We ran ωB97M-V/SMD//B3LYP-D4 on the reaction intermediate of aqueous Ta–N bond cleavage by HF in TaO(OH)2-NHTaO(OH)2, a molecular cluster representing the oxidized surface of Ta nitride (3 further explicit waters, etchant at 1 mol/L, a path on which the metal first binds the new group; at this point: with the bond whole and a new group other than water on the metal) and found that its Wiberg bond index of the Ta–N bond to the leaving group is 0.41.